Mo(CO)2(NO)* dissociation into Mo(CO)2* and NO* on Mo(111); rev-vdW-DF2 (remark: this method puts whole depositions too far uphill); reaction energy for separately adsorbed reactants and products: -0.02 eV